Calculated properties

## BiGeTe3 (space group R-3)
G0W0 with spin-orbit coupling results
calculated band gap: 0.50 eV

## Ni₃Sb (space group Pm3̄m)
DFT-r2SCAN results
calculated band gap: 0.00 eV